Compound; Symmetry; Case; Theory; Remark; Result
LaNiO6Br; P312; -; HSE06; "not the ground state; doubtful: two programs disagree under PBEsol"; "isotropic Poisson ratio (VRH) 0.322; polycrystalline P-wave velocity 6.289 km s⁻¹; polycrystalline shear wave velocity 3.224 km s⁻¹; Debye temperature from elastic constants 462.4 K"
MgZr3N4; Pm-3m; -; PBEsol; -; "isotropic Poisson ratio (VRH) 0.215; polycrystalline P-wave velocity 8.643 km s⁻¹; polycrystalline shear wave velocity 5.205 km s⁻¹; Debye temperature from elastic constants 759.7 K"
Ba2CdWO6; Fm-3m; lattice fixed to that of Ba2ZnWO6; PBEsol; -; "isotropic Poisson ratio (VRH) 0.334; polycrystalline P-wave velocity 6.079 km s⁻¹; polycrystalline shear wave velocity 3.036 km s⁻¹; Debye temperature from elastic constants 428.7 K"
Ba3TiO5; P-43m; -; r²SCAN; -; "isotropic Poisson ratio (VRH) 0.365; polycrystalline P-wave velocity 4.546 km s⁻¹; polycrystalline shear wave velocity 2.097 km s⁻¹; Debye temperature from elastic constants 260.7 K"
MgHf3N; Pm-3m; -; WC; -; "isotropic Poisson ratio (VRH) 0.294; polycrystalline P-wave velocity 4.704 km s⁻¹; polycrystalline shear wave velocity 2.540 km s⁻¹; Debye temperature from elastic constants 325.5 K"
Ti7Te; Fm-3m; -; r²SCAN; -; isotropic Poisson ratio (VRH) 0.346
YW4Cu3O12; Im-3; -; PBEsol; -; isotropic Poisson ratio (VRH) 0.414
Cr3NiN; P-4m2; -; SevenNet-l3i5 (machine-learned potential); doubtful; "isotropic Poisson ratio (VRH) 0.414; polycrystalline P-wave velocity 8.059 km s⁻¹; polycrystalline shear wave velocity 3.080 km s⁻¹; Debye temperature from elastic constants 473.5 K"
Rh7Ag; Fm-3m; -; LDA+SOC; -; "isotropic Poisson ratio (VRH) 0.293; polycrystalline P-wave velocity 6.095 km s⁻¹; polycrystalline shear wave velocity 3.296 km s⁻¹; Debye temperature from elastic constants 459.4 K"
KBaAs; F-43m; -; r²SCAN; -; "isotropic Poisson ratio (VRH) 0.292; polycrystalline P-wave velocity 3.356 km s⁻¹; polycrystalline shear wave velocity 1.820 km s⁻¹; Debye temperature from elastic constants 177.4 K"
Nb3Cu; Pm-3n; -; r²SCAN; -; "isotropic Poisson ratio (VRH) 0.329; polycrystalline P-wave velocity 5.598 km s⁻¹; polycrystalline shear wave velocity 2.825 km s⁻¹; Debye temperature from elastic constants 369.7 K"
Mg2GeS4; Fd-3m; -; PBEsol; -; "isotropic Poisson ratio (VRH) 0.292; polycrystalline P-wave velocity 6.388 km s⁻¹; polycrystalline shear wave velocity 3.463 km s⁻¹; Debye temperature from elastic constants 428.7 K"